First-principles data

an isolated pair of neutral F and Te atoms, lowest electronic state found, spin-unrestricted by scalar-relativistic r2SCAN -> net number of unpaired spins (0.2 Å apart) 1, net number of unpaired spins (0.25 Å apart) 1, net number of unpaired spins (0.3 Å apart) 1, net number of unpaired spins (0.35 Å apart) 1, net number of unpaired spins (0.4 Å apart) 1, net number of unpaired spins (0.45 Å apart) 1
pair of neutral Zn and Ir atoms in vacuum, lowest-energy spin-unrestricted solution found by scalar-relativistic r2SCAN -> net number of unpaired spins (1.4 Å apart) 1, net number of unpaired spins (1.5 Å apart) 1, net number of unpaired spins (1.6 Å apart) 1, net number of unpaired spins (1.8 Å apart) 1, net number of unpaired spins (2 Å apart) 3, net number of unpaired spins (2.2 Å apart) 3
an isolated pair of neutral La and Ta atoms, lowest electronic state found, spin-unrestricted by scalar-relativistic r2SCAN -> net number of unpaired spins (0.9 Å apart) 0.00, net number of unpaired spins (1 Å apart) 0.00, net number of unpaired spins (1.1 Å apart) 0.00, net number of unpaired spins (1.2 Å apart) 2, net number of unpaired spins (1.3 Å apart) 2, net number of unpaired spins (1.4 Å apart) 2
pair of neutral Br and Pb atoms in vacuum, lowest-energy spin-unrestricted solution found by scalar-relativistic r2SCAN -> net number of unpaired spins (2.4 Å apart) 1
pair of neutral Mg and Ta atoms in vacuum, lowest-energy spin-unrestricted solution found by scalar-relativistic r2SCAN -> net number of unpaired spins (2.2 Å apart) 5, net number of unpaired spins (2.4 Å apart) 5, net number of unpaired spins (2.6 Å apart) 5
pair of neutral Pb and Bi atoms in vacuum, lowest-energy spin-unrestricted solution found by scalar-relativistic r2SCAN -> net number of unpaired spins (1.8 Å apart) 1, net number of unpaired spins (2 Å apart) 1, net number of unpaired spins (2.2 Å apart) 1, net number of unpaired spins (2.4 Å apart) 1, net number of unpaired spins (2.6 Å apart) 1
an isolated pair of neutral N and Y atoms, lowest electronic state found, spin-unrestricted by scalar-relativistic PBE0 (remark: unlike r2SCAN's) -> net number of unpaired spins (0.8 Å apart) 0.00
pair of neutral Cs and Lu atoms in vacuum, lowest-energy spin-unrestricted solution found by scalar-relativistic r2SCAN (remark: spin-contaminated, so the true ground state's may differ) -> net number of unpaired spins (0.45 Å apart) 0.00, net number of unpaired spins (0.5 Å apart) 0.00, net number of unpaired spins (1.4 Å apart) 0.00, net number of unpaired spins (1.5 Å apart) 0.00, net number of unpaired spins (1.6 Å apart) 0.00
pair of neutral Co and Br atoms in vacuum, lowest-energy spin-unrestricted solution found by scalar-relativistic LDA (remark: unlike r2SCAN's) -> net number of unpaired spins (1 Å apart) 0.00
an isolated pair of neutral K and Ag atoms, lowest electronic state found, spin-unrestricted by scalar-relativistic Hartree-Fock (remark: unlike r2SCAN's) -> net number of unpaired spins (0.4 Å apart) 2, net number of unpaired spins (0.45 Å apart) 2
pair of neutral Ta and Ir atoms in vacuum, lowest-energy spin-unrestricted solution found by scalar-relativistic Hartree-Fock (remark: unlike r2SCAN's) -> net number of unpaired spins (0.45 Å apart) 0.00, net number of unpaired spins (0.8 Å apart) 4, net number of unpaired spins (0.9 Å apart) 4, net number of unpaired spins (1 Å apart) 4, net number of unpaired spins (1.1 Å apart) 4, net number of unpaired spins (1.2 Å apart) 4
pair of neutral As and Tc atoms in vacuum, lowest-energy spin-unrestricted solution found by scalar-relativistic PBE0 (remark: unlike r2SCAN's) -> net number of unpaired spins (0.3 Å apart) 2, net number of unpaired spins (1.3 Å apart) 0.00
pair of neutral Kr and Tc atoms in vacuum, lowest-energy spin-unrestricted solution found by scalar-relativistic LDA (remark: unlike r2SCAN's) -> net number of unpaired spins (1.3 Å apart) 1, net number of unpaired spins (2.2 Å apart) 3
an isolated pair of neutral Ni and Ge atoms, lowest electronic state found, spin-unrestricted by scalar-relativistic r2SCAN -> net number of unpaired spins (0.25 Å apart) 2, net number of unpaired spins (0.3 Å apart) 2, net number of unpaired spins (0.35 Å apart) 2, net number of unpaired spins (0.4 Å apart) 2, net number of unpaired spins (0.45 Å apart) 0.00, net number of unpaired spins (0.5 Å apart) 2
pair of neutral Ru and I atoms in vacuum, lowest-energy spin-unrestricted solution found by scalar-relativistic MP2 (remark: unlike r2SCAN's) -> net number of unpaired spins (0.45 Å apart) 1, net number of unpaired spins (0.5 Å apart) 3, net number of unpaired spins (1.2 Å apart) 3, net number of unpaired spins (1.6 Å apart) 1
pair of neutral Al and Ir atoms in vacuum, lowest-energy spin-unrestricted solution found by scalar-relativistic r2SCAN -> net number of unpaired spins (0.25 Å apart) 0.00, net number of unpaired spins (0.3 Å apart) 2, net number of unpaired spins (0.35 Å apart) 2, net number of unpaired spins (0.4 Å apart) 0.00, net number of unpaired spins (0.45 Å apart) 0.00, net number of unpaired spins (0.5 Å apart) 0.00